Calculated properties

With ωB97M-V//ωB97X-D3(BJ), we obtain for the CF2CFO⁻ + CF3 channel of dissociative attachment to C2F5COF in the gas phase (parent molecule: pentafluoropropionyl fluoride) (remark: not checked against measurements) a thermochemical threshold energy at 0 K of 1.58 eV. Calculations on the dissociative attachment process e + SiFCl2Br → Cl + SiFClBr⁻ in the gas phase with ωB97M-V//ωB97X-D3(BJ) (remark: not checked against measurements) yield a thermochemical threshold energy at 0 K of 1.80 eV. With PBE0-D3(BJ)//ωB97X-D3(BJ), we obtain for the gas-phase dissociative electron attachment e⁻ + RuCpMe → RuCp + CH3⁻ (remark: not checked against measurements) a thermochemical threshold energy at 0 K of 2.95 eV. Calculations on the gas-phase ion-pair formation e⁻ + Si(NSi2H6) → Si⁻ + NSi2H6⁺ (rearranged) + e⁻ with CCSD(T)//ωB97X-D3(BJ) (remark: not checked against measurements) yield a thermochemical threshold energy at 0 K of 8.89 eV. With B2GP-PLYP-D3(BJ)//ωB97X-D3(BJ), we obtain for the gas-phase dissociative ionization e⁻ + GaMe2(vinyl) → GaMe(vinyl) + CH3⁺ + 2 e⁻ (remark: not checked against measurements) a thermochemical threshold energy at 0 K of 12.99 eV. Calculations on the gas-phase ion-pair formation e⁻ + RuS3 → RuS2⁺ (rearranged) + S⁻ + e⁻ with ωB97M-V//ωB97X-D3(BJ) (remark: not checked against measurements; unsure, as CCSD(T) disagrees; the double hybrid and the other functionals disagree; spin-contaminated) yield a thermochemical threshold energy at 0 K of 8.89 eV. Calculations on the gas-phase dissociative ionization e⁻ + MoCp(OMe)2 → MoCp(OMe) + OCH3⁺ (rearranged) + 2 e⁻ with PBE0-D3(BJ)//ωB97X-D3(BJ) (remark: not checked against measurements) yield a thermochemical threshold energy at 0 K of 10.41 eV. With r2SCAN-D4//ωB97X-D3(BJ), we obtain for the gas-phase dissociative electron attachment e⁻ + P(iPr)Cl2 → P(iPr)Cl + Cl⁻ (remark: not checked against measurements) a thermochemical threshold energy at 0 K of -0.15 eV. Calculations on the gas-phase dissociative ionization e⁻ + OsCp2 → OsCp + Cp⁺ + 2 e⁻ with PBE0-D3(BJ)//ωB97X-D3(BJ) (remark: not checked against measurements; a structure keeps a stray imaginary mode) yield a thermochemical threshold energy at 0 K of 14.90 eV. With ωB97M-V//ωB97X-D3(BJ), we obtain for the gas-phase electron-impact dissociative ionization RuH2(PF3)3 + e⁻ → RuH2(PF3)2⁺ (rearranged) + PF3 + 2e⁻ (remark: not checked against measurements) a thermochemical threshold energy at 0 K of 9.90 eV. With B2GP-PLYP-D3(BJ)//ωB97X-D3(BJ), we obtain for the dissociation of an isolated SnHBr molecule into SnBr and H⁻ upon capture of a free electron (remark: not checked against measurements) a thermochemical threshold energy at 0 K of 1.89 eV. With B2GP-PLYP-D3(BJ)//ωB97X-D3(BJ), we obtain for the gas-phase ion-pair formation e⁻ + CoCp(NH3) → Co(NH3)⁺ + Cp⁻ + e⁻ (remark: not checked against measurements; spin-contaminated; an electronic state is unsure) a thermochemical threshold energy at 0 K of 8.35 eV. Calculations on the gas-phase dissociative electron attachment e⁻ + CH3C≡CH → CH2C≡CH⁻ + H (parent molecule: propyne) with CCSD(T)//ωB97X-D3(BJ) (remark: not checked against measurements) yield a thermochemical threshold energy at 0 K of 2.98 eV. Calculations on the gas-phase dissociative electron attachment e⁻ + Al(C5Me5)Me2 → Al(C5Me5)Me + CH3⁻ with ωB97M-V//ωB97X-D3(BJ) (remark: not checked against measurements) yield a thermochemical threshold energy at 0 K of 3.33 eV. With r2SCAN-D4//ωB97X-D3(BJ), we obtain for the gas-phase ion-pair formation e⁻ + TaHCl → TaH⁺ + Cl⁻ + e⁻ (remark: not checked against measurements; a ground state's spin is unsure) a thermochemical threshold energy at 0 K of 8.63 eV. Calculations on the gas-phase dissociative ionization e⁻ + NiCl2(NCMe) → NiCl(NCMe)⁺ + Cl + 2 e⁻ (NCMe: acetonitrile) with B2GP-PLYP-D3(BJ)//ωB97X-D3(BJ) (remark: not checked against measurements) yield a thermochemical threshold energy at 0 K of 10.67 eV. Calculations on the dissociation of an isolated RhHCl2 molecule into RhCl2 and H⁻ upon capture of a free electron with CCSD(T)//ωB97X-D3(BJ) (remark: not checked against measurements; a ground state's spin is unsure) yield a thermochemical threshold energy at 0 K of 1.66 eV. With r2SCAN-D4//ωB97X-D3(BJ), we obtain for the dissociation of an isolated SiHFBr2 molecule into SiHFBr and Br⁻ upon capture of a free electron (remark: not checked against measurements) a thermochemical threshold energy at 0 K of 0.66 eV. With ωB97M-V//ωB97X-D3(BJ), we obtain for the gas-phase reaction e + CuClBr → CuCl + Br⁺ + 2e (remark: not checked against measurements; the double hybrid and the other functionals disagree) a thermochemical threshold energy at 0 K of 13.70 eV. With CCSD(T)//ωB97X-D3(BJ), we obtain for the gas-phase ion-pair formation e⁻ + GeMe(NH2)2 → Ge(NH2)2⁺ + CH3⁻ + e⁻ (remark: not checked against measurements) a thermochemical threshold energy at 0 K of 9.68 eV. Calculations on the gas-phase dissociative electron attachment e⁻ + SiMe(OH) → Si(OH) + CH3⁻ with PBE0-D3(BJ)//ωB97X-D3(BJ) (remark: not checked against measurements) yield a thermochemical threshold energy at 0 K of 3.14 eV. Calculations on the gas-phase ion-pair formation e⁻ + EtSH → CH2CH2SH⁺ (rearranged) + H⁻ + e⁻ (parent molecule: ethanethiol) with PBE0-D3(BJ)//ωB97X-D3(BJ) (remark: not checked against measurements) yield a thermochemical threshold energy at 0 K of 10.22 eV. Calculations on the gas-phase dissociative ionization e⁻ + Rh(C5Me5)(C2H4) → Rh(C2H4)⁺ + C5Me5 + 2 e⁻ with B2GP-PLYP-D3(BJ)//ωB97X-D3(BJ) (remark: not checked against measurements) yield a thermochemical threshold energy at 0 K of 10.87 eV. Calculations on the gas-phase dissociative electron attachment e⁻ + SeCl(OMe) → Se(OMe) + Cl⁻ with r2SCAN-D4//ωB97X-D3(BJ) (remark: not checked against measurements) yield a thermochemical threshold energy at 0 K of -0.88 eV.